Computed values

cotunnite (PbCl$_2$) (space group Pnma), gold on the lead site (Au$_{Pb}$), 1 in 8 / DFT (LDA) (remark: doubtful: it includes the strain energy of another functional's geometry) / ΔE$_{sub}$: 4.10 eV
ZnAl2 (space group P-3m1), Cd substituting for Al (next to 12 Al), 1 in 16 / DFT-PBEsol / ΔE$_{sub}$: 0.53 eV
villiaumite (NaF), substitutional Co on the Na site, 1-in-16 replacement / DFT-PBE (remark: doubtful) / ΔE$_{sub}$: 4.97 eV
Ga7Te10 (space group R32), Cl substituting for Te (site 2 of 5), 1 in 20 / SevenNet-l3i5 (machine-learned potential) / ΔE$_{sub}$: -0.94 eV
HfZrN2 (space group P-3m1), Sc substituting for Zr, 1 in 8 / DFT (LDA) / ΔE$_{sub}$: -0.14 eV
ordered Sn$_{0.25}$Si$_{0.25}$Ge$_{0.5}$ (space group P3m1), antimony on the germanium site (Sb$_{Ge}$) (site 1 of 6), 1 in 18 / DFT-r2SCAN (remark: doubtful: it includes the strain energy of another functional's geometry) / ΔE$_{sub}$: 0.61 eV
chalcopyrite CuGaTe2 (space group I-42d), Sb substituting for Te, 1 in 16 / DFT-r2SCAN / ΔE$_{sub}$: 0.88 eV
ordered Al$_{0.5}$Ga$_{0.5}$P (space group P$\bar{4}$m2), silicon on the aluminum site (Si$_{Al}$), 1 in 8 / DFT-PBE / ΔE$_{sub}$: 1.85 eV
NiPtIr$_2$Si$_4$ (space group Pm), gold on the iridium site (Au$_{Ir}$) (next to 2 Ir, 2 Ni and 6 Si), 1 in 8 / DFT (LDA) (remark: doubtful: it includes the strain energy of another functional's geometry) / ΔE$_{sub}$: 1.79 eV
ordered Sn$_{0.25}$Si$_{0.75}$ (space group P$\bar{4}$m2), arsenic on the tin site (As$_{Sn}$), 1 in 8 / SevenNet-0 (machine-learned potential) / ΔE$_{sub}$: -0.51 eV
GeSb$_2$Te$_4$ (space group R$\bar{3}$m), bismuth on the germanium site (Bi$_{Ge}$), 1 in 4 / rev-vdW-DF2 (remark: doubtful: it includes the strain energy of another functional's geometry) / ΔE$_{sub}$: -0.31 eV
AlGaO$_3$ (space group Cm), nitrogen on the oxygen site (N$_{O}$) (next to 1 Al and 2 Ga), 1 in 18 / MACE-MPA-0 (machine-learned potential) / ΔE$_{sub}$: 4.70 eV
A15 AlNb$_3$ (space group Pm$\bar{3}$n), tungsten on the niobium site (W$_{Nb}$), 1 in 24 / DFT-r2SCAN / ΔE$_{sub}$: 0.31 eV
α-Si3N4 (space group P31c), O substituting for N (site 2 of 4), 1 in 16 / DFT-r2SCAN (remark: doubtful: it includes the strain energy of another functional's geometry) / ΔE$_{sub}$: 1.81 eV
ordered Hf$_{0.25}$Ti$_{0.75}$O$_2$ (space group C222), indium on the titanium site (In$_{Ti}$) (site 1 of 2), 1 in 9 / DFT-r2SCAN (remark: doubtful: it includes the strain energy of another functional's geometry) / ΔE$_{sub}$: 7.08 eV
ordered Ga$_{0.6}$Al$_{0.4}$As$_{0.8}$Sb$_{0.2}$ (space group Cm), silicon on the arsenic site (Si$_{As}$) (site 2 of 4), 1 in 12 / PET-OMAD-S+D3(BJ) (machine-learned potential) / ΔE$_{sub}$: 1.11 eV